InTa2N2 (P-3) by r²SCAN -> density 11.80 g/cm³, energy above competing phases 129 meV/atom, cohesive energy 6.54 eV/atom, states at Fermi level 0.27 per eV per atom
Co2N (P-4m2), double counting: fixed, bands: pbesol, kelvin: 600 by PBEsol+DMFT at 600 K with a fixed double counting -> magnetic ions' share of the states at the poorer edge of the gap by DMFT, taken as 0 if there is no gap or a wide band sets it 0.00 %
CaYPt2 (Cmcm) by r²SCAN -> formation energy -1.14 eV/atom
Cr3Zn (Pm-3n) by r²SCAN -> magnetic moment 0.00 μB/atom
Mn3AlAs3 (Cm) by r2SCAN+rVV10 (remark: the magnetic order is undecided) -> magnetic moment 0.22 μB/atom
Ti3Ta3Mn6Ge5Si (Amm2) by r²SCAN -> volume 15.0 Å³/atom
Ni4AlSi3 (R3) by r²SCAN -> formation energy -0.49 eV/atom
Ga2RuO6 (P-31m) by r²SCAN -> largest atomic moment 1.13 μB, magnetisation 0.26 T, size of the spin polarisation at Fermi level 100 %, lead of parallel spins over the best other order 13 meV per magnetic atom